DFT results

Q: What does DFT (PBEsol) give for B1 zirconium mononitride (+0.75% shear strain between [110] and [001])?
A: The average nearest-neighbor distance is 2.276 Å, the distance from nitrogen to the closest atom in its first coordination shell is 2.276 Å and the maximum first-shell bond length around nitrogen is 2.276 Å.

Q: What does DFT (PBEsol) give for tetragonal NiCuAl2 [P4/mmm] (on the lattice of PtCuAl2)?
A: The average nearest-neighbor distance is 2.619 Å and the average Ni-site bond length (12 nearest neighbors) is 2.707 Å.

Q: What does DFT (PBEsol) give for 2H-SiC [P63mc] (-2.25% biaxial strain in the (10-10) plane, other dimensions held)?
A: The average nearest-neighbor distance is 1.855 Å, the distance from carbon to the closest atom in its first coordination shell is 1.855 Å and the maximum first-shell bond length around carbon is 1.865 Å.

Q: What does r2SCAN+D3(BJ) give for monoclinic B2NP [Cm] (+1.5% uniaxial strain along [010], other dimensions held)?
A: The average nearest-neighbor distance is 1.624 Å, the distance from nitrogen to the closest atom in its first coordination shell is 1.533 Å and the maximum first-shell bond length around nitrogen is 1.550 Å.

Q: What does DFT (PBEsol) give for ScNiSb [F-43m] (on the lattice of ScPdSb)?
A: The average nearest-neighbor distance is 2.725 Å and the average Ni-site bond length (8 nearest neighbors) is 2.725 Å.

Q: What does DFT (PBEsol) give for rhombohedral LiNO3 (lithium nitrate) [R-3c] (+2.4% biaxial strain in the (0001) plane, other dimensions held)?
A: The average nearest-neighbor distance is 1.446 Å, the distance from oxygen to the closest atom in its first coordination shell is 1.262 Å and the maximum first-shell bond length around oxygen is 1.262 Å.

Q: What does DFT (PBEsol) give for Na [Im-3m] (+0.5% biaxial strain in the (110) plane) (remark: doubtful)?
A: The average nearest-neighbor distance is 3.604 Å, the distance from sodium to the closest atom in its first coordination shell is 3.604 Å and the maximum first-shell bond length around sodium is 3.631 Å.

Task: estimate the DFT (PBEsol) result for hexagonal YB2 (yttrium diboride) [P6/mmm] (on the lattice of ScB2).
Answer: average nearest-neighbor distance 2.040 Å and average Y-site bond length (12 nearest neighbors) 2.508 Å

Task: estimate the DFT (r2SCAN) result for trigonal Mo2ZrCN2 [P3m1] (on the lattice of Hf2ZrCN2).
Answer: average nearest-neighbor distance 2.225 Å and average Mo-site bond length (6 nearest neighbors) 2.278 Å

Task: estimate the DFT (PBEsol) result for trigonal In2GaN3 [P-3m1] (on the lattice of Sc2GaN3).
Answer: average nearest-neighbor distance 2.171 Å and average In-site bond length (6 nearest neighbors) 2.236 Å

Q: What does DFT (PBEsol) give for cubic CaB6 (calcium hexaboride) [Pm-3m] (on the lattice of YB6)?
A: The average nearest-neighbor distance is 1.832 Å and the average Ca-site bond length (24 nearest neighbors) is 2.997 Å.

Task: estimate the DFT (PBEsol) result for tetragonal MgZnO2 [P4/mmm] (+3% shear strain between [001] and [100]).
Answer: average nearest-neighbor distance 2.119 Å, distance from magnesium to the closest atom in its first coordination shell 2.119 Å and maximum first-shell bond length around magnesium 2.123 Å

Task: estimate the DFT (PBEsol) result for tetragonal CuRu3 [P4/mmm] (on the lattice of CuAl3).
Answer: average nearest-neighbor distance 2.719 Å and average Ru-site bond length (12 nearest neighbors) 2.742 Å

Q: What does DFT (PBEsol) give for cubic W3Ru [Pm-3m] (on the lattice of W3Ni)?
A: The average nearest-neighbor distance is 2.730 Å and the average Ru-site bond length (12 nearest neighbors) is 2.730 Å.

Q: What does DFT (PBEsol) give for Al2PSb [R3m] (on the lattice of Al2PAs)?
A: The average nearest-neighbor distance is 2.353 Å and the average Sb-site bond length (4 nearest neighbors) is 2.512 Å.

Q: What does DFT (PBEsol) give for half-Heusler TaRuSb (on the lattice of ZrRuSb)?
A: The average nearest-neighbor distance is 2.715 Å and the average Ta-site bond length (4 nearest neighbors) is 2.715 Å.

Task: estimate the DFT (PBEsol) result for AuIn2 [Fm-3m] (+3% biaxial strain in the (111) plane, other dimensions held).
Answer: average nearest-neighbor distance 2.856 Å, distance from indium to the closest atom in its first coordination shell 2.856 Å and maximum first-shell bond length around indium 2.902 Å

Q: What does DFT (PBEsol) give for hexagonal HfC2 [P6/mmm] (on the lattice of HfB2)?
A: The average nearest-neighbor distance is 2.036 Å and the average C-site bond length (3 nearest neighbors) is 1.805 Å.

Q: What does DFT (PBEsol) give for tetragonal CaMoO4 (calcium molybdate) [I4_1/amd] (on the lattice of CaCrO4)?
A: The average nearest-neighbor distance is 1.842 Å and the average Mo-site bond length (4 nearest neighbors) is 1.755 Å.

Q: What does DFT (PBEsol) give for RbLuS2 [R-3m] (on the lattice of RbLaS2)?
A: The average nearest-neighbor distance is 2.969 Å and the average Lu-site bond length (6 nearest neighbors) is 2.807 Å.

Q: What does DFT (r2SCAN) give for rhombohedral HfWMoC2 [R3m] (on the lattice of TiWMoC2)?
A: The average nearest-neighbor distance is 2.117 Å and the average Hf-site bond length (3 nearest neighbors) is 2.187 Å.

Q: What does DFT (PBEsol) give for tetragonal Zr2HfCN2 [I4/mmm] (on the lattice of Ti2HfCN2)?
A: The average nearest-neighbor distance is 2.148 Å and the average Zr-site bond length (6 nearest neighbors) is 2.181 Å.

Q: What does DFT (PBEsol) give for Pt3Cu [Pm-3m] (on the lattice of Au3Cu)?
A: The average nearest-neighbor distance is 2.811 Å and the average Pt-site bond length (12 nearest neighbors) is 2.811 Å.

Task: estimate the DFT (PBEsol) result for rhombohedral AlNi [R-3m] (on the lattice of AlCu).
Answer: average nearest-neighbor distance 2.582 Å and average Ni-site bond length (12 nearest neighbors) 2.665 Å